Calculated properties

When SmOs2Si2 (samarium osmium silicide) (I4/mmm, no. 139) is calculated with DFT (r2SCAN) (remark: 4f moments left out), the magnetic moment is 0.00 μB/atom. We ran r2SCAN+rVV10 on CsNbTe3 (cesium niobium telluride) (C222_1, no. 20) and found that its magnetic moment is 0.00 μB/atom. We ran DFT (r2SCAN) on KGdHfO4 (potassium gadolinium hafnium oxide) (Pbcm, no. 57) (remark: the magnetic order is undecided) and found that its magnetic moment is 0.00 μB/atom. We ran DFT (r2SCAN) on Hf5Ru6Ga2 intermetallic (I4/mmm, no. 139) and found that its magnetic moment is 0.00 μB/atom. When Li3PO4 (lithium phosphate) (I-42m, no. 121) is calculated with DFT (r2SCAN), the magnetic moment is 0.00 μB/atom. We ran DFT (r2SCAN) on Hf6NTe2 (P2_12_12, no. 18) and found that its magnetic moment is 0.00 μB/atom. When VCoB3 (vanadium cobalt boride) (Cmcm, no. 63) is calculated with DFT (r2SCAN), the magnetic moment is 0.00 μB/atom. When Na2Hf3N4 (sodium hafnium nitride) (R-3m, no. 166) is calculated with DFT (r2SCAN), the magnetic moment is 0.00 μB/atom. We ran r2SCAN+rVV10 on NiAu2F12 (nickel gold fluoride) (R-3, no. 148) (remark: the magnetic order is undecided) and found that its magnetic moment is 0.13 μB/atom. We ran DFT (r2SCAN) on CeNb2C3 (cerium niobium carbide) (C2/m, no. 12) and found that its magnetic moment is 0.00 μB/atom. When RhCdIn (Fddd) is calculated with DFT (r2SCAN), the magnetic moment is 0.00 μB/atom. When TaMoO4 (tantalum molybdenum oxide) (Cmmm, no. 65) is calculated with DFT (r2SCAN), the magnetic moment is 0.00 μB/atom. We ran r2SCAN+rVV10 on Mo6AsTe6Br (R-3, no. 148) and found that its magnetic moment is 0.00 μB/atom. When LaMg8 intermetallic (I4/mmm, no. 139) is calculated with DFT (r2SCAN), the magnetic moment is 0.00 μB/atom. We ran DFT (r2SCAN) on ScCoPtGa intermetallic (F-43m, no. 216) and found that its magnetic moment is 0.00 μB/atom. When BiSbS3 (P2_13, no. 198) is calculated with r2SCAN+rVV10, the magnetic moment is 0.00 μB/atom. We ran DFT (PBEsol) on HfMo7N12 (hafnium molybdenum nitride) (Cm, no. 8) and found that its magnetic moment is 0.00 μB/atom. We ran DFT (r2SCAN) on SmPt3Ge (samarium platinum germanide) (P4/nmm, no. 129) (remark: 4f moments left out) and found that its magnetic moment is 0.00 μB/atom. We ran HSE06+D3 on Sn5Sb5O17F3 (P1, no. 1) and found that its magnetic moment is 0.00 μB/atom. When SnO2 (tin dioxide) (Pnma, no. 62) is calculated with r2SCAN+rVV10, the magnetic moment is 0.00 μB/atom. When Sc4C2SbH2 (P6_3/mmc, no. 194) is calculated with DFT (r2SCAN), the magnetic moment is 0.00 μB/atom. We ran hybrid DFT (HSE06) on CsCuHfSe3 (cesium copper hafnium selenide) (Cmcm, no. 63) and found that its magnetic moment is 0.00 μB/atom. We ran DFT (r2SCAN) on Zn5Ga16Sn3Sb24 (P2) and found that its magnetic moment is 0.00 μB/atom. We ran r2SCAN+rVV10 on Cs5La12Ga18Ge10 (Pmm2) (remark: the magnetic order is undecided) and found that its magnetic moment is 0.01 μB/atom.